compound; space group; case; method; remark; result
VRuMo2O10; P4; neutral boron in an interstitial position (B_i), cell size N_atoms = 28; r2SCAN; doubtful; "density of states within about 0.4 eV of the Fermi level 0.159 states/eV per atom; spin polarisation near the Fermi level 54.96 %; net spin moment of the cell 3 μB; largest spin moment on one atom 1.243 μB"
β-MgMoO4; C2/m; Pb substituting for Mo (site 1 of 2), 1 in 4; WC; -; "net spin moment of the cell 2 μB; largest spin moment on one atom 0.487 μB"
ZrSSe; Pmn21; neutral S vacancy (site 2 of 2), 24-atom cell, from the pure elements; r²SCAN+D3(BJ); -; formation energy 4.2 eV
InAl3P2As2; Cm; (010) facet, film 6.0 angstroms in thickness; HSE06; -; calculated band gap 1.1 eV
PtS; P42/m; Ca substituting for Pt (site 1 of 3), 1 in 16; LDA; -; calculated gap between filled and empty levels 0.000 eV
TaVO5; Pmc21; neutral tantalum vacancy (Vac_Ta), cell size N_atoms = 28; HSE06; -; "calculated gap between filled and empty levels 0.826 eV; net spin moment of the cell 3 μB; largest spin moment on one atom 1.332 μB"
ScGeTe3; -; iodine replacing tellurium (I_Te) (next to 3 Ge and 3 Sc) in a sheet, 1 in every 12 substituted; r2SCAN; -; work function 5.5 eV
WMoSSe3; P21/m; sheet, 2 layers; HSE06+D3; -; electron affinity 3.5 eV